{"compound": "HF₂⁻ attack on the Si-C bond of SiH-CH₂ at one corner of cage Si₄(CH₂)₆, the remaining corners capped with H, in water (cluster model of SiC)", "system": "3 additional explicit water molecules, 1 M etchant, direct pathway without adduct formation", "method": "LC-ωPBE-D3(BJ)/SMD//B3LYP-D4", "remark": "this method missed its lab check", "Gibbs free energy barrier at 25 °C (largest rise from the reactants or any preceding minimum) [kJ/mol]": 175.5, "log10(k_Eyring/s⁻¹) per bond at 25 °C with 1 mol/L etchant": -17.9}